[r2SCAN+rVV10//rev-vdW-DF2] COH adsorbed on Al/Rh-terminated RhAl(110) (remark: the same calculation in rev-vdW-DF2 missed its lab check): reaction energy to form it from the gases CH4, H2O and H2 = 2.03 eV
[DFT-r2SCAN] alpha-aluminum(III) oxide (R-3c, #167), Br incorporated on the O sublattice, charge +1, atom: O with 4 Al at 1.75 to 2.07 Å, 3.9 Å from the defect: ground-state Bader charge of O = -1.67 e, shift in the QTAIM atomic charge of O from its value in the defect-free crystal = 0.00 e
[DFT-HSE06] Si on Al's site in a stack of amorphous Al2O3 between Mo(110) electrodes with 6.2 more O per nm², 2.9 Å from the electrode's outermost atomic layer at interface 1, bonded to 5 O, 8.9×10¹³ cm⁻² (remark: one site in one model; includes another atom's leaving its site): Bader charge transfer from defect to electrode, in electrons gained by the electrode = 0.41, net Bader charge of the Si atom = 3.31 e
[PBE0-D3(BJ)//ωB97X-D3(BJ)] the gas-phase ion-pair formation e⁻ + AlHMeCl → AlMeCl⁺ + H⁻ + e⁻ (remark: not checked against measurements): thermochemical threshold at 0 K = 9.80 eV
[r2SCAN with HSE06 band edges] inverse spinel dizinc stannate (P4_122, #91), Er incorporated on the Zn sublattice, 4c Wyckoff site, 4 O neighbors at an average of 1.99 Å, chemical potentials referenced to the elemental phases (Δμ_i = 0) (remark: the guest's 4f shell is frozen; not checked against measurements): defect formation energy E^f for a mid-gap Fermi level = -5.45 eV, lowest-formation-energy charge state at midgap = 1 e
[LAK on r2SCAN geometries] amorphous 2:2:1 indium-gallium-zinc oxide, Ga atom (bonded to 5 O; 3.50 Å from the defect) at interstitial H (charge -1; as H on metal; nearest metals In at 1.9 Å, In at 2.0 Å, Zn at 2.5 Å, Ga at 2.7 Å and Zn at 3.1 Å) (remark: such values missed their lab check; a learned potential made the glass; usually not the lowest form at this charge; includes a lasting rearrangement of the glass; the sign means little, as η is near 1): ⁷¹Ga quadrupole coupling C_Q (eQV_zz/h) = 13.5 MHz
[r2SCAN ΔSCF] c-elemental silicon, substitutional Se atom neighboring Cl in an interstitial position, charge +1, atom: Cl with 1 Si at 2.06 Å, part of the defect (remark: such values missed their lab check, which had only other elements; one k-point can split like atoms by about 0.3 eV): Cl 2p core-level shift with respect to the chlorine interstitial in the +1 charge state = -1.25 eV, Cl 2p initial-state CLS vs. Cl_i (q = +1) = -1.39 eV, core-hole screening contribution to the Cl 2p binding-energy shift with respect to the chlorine interstitial with charge +1 = 0.14 eV
[r2SCAN ΔSCF on r2SCAN+rVV10 geometries] bare Cu(111), Cl atom (bonded to 3 Cu of the surface) of adsorbed atomic Cl, coverage 1.14 per nm² (remark: not checked against measurements): Cl 2p3/2 core-level shift (CLS) from Cl bound to H in gas-phase HCl after conversion to the vacuum scale by adding the adsorbate-free surface's work function = -4.20 eV, Cl 2p3/2 BE shift, initial-state part (adsorbate-free surface WF added, reference: Cl bonded to H in gas-phase HCl) = 0.20 eV, screening term in ΔE_B(Cl 2p3/2) relative to H-bound Cl in HCl(g), with the adsorbate-free work function φ added to the Fermi-referenced E_B = -4.40 eV